Simulation summary

Calculations on In2Al2P3As (R3m) (-1.2% biaxial strain in the (0001) plane) with GFN1-xTB (tight binding) yield an energy difference ΔE with respect to the unstrained lattice of 2.761 meV/atom and an average in-plane stress (σ_xx + σ_yy)/2 (tensile > 0) of -1.565 GPa.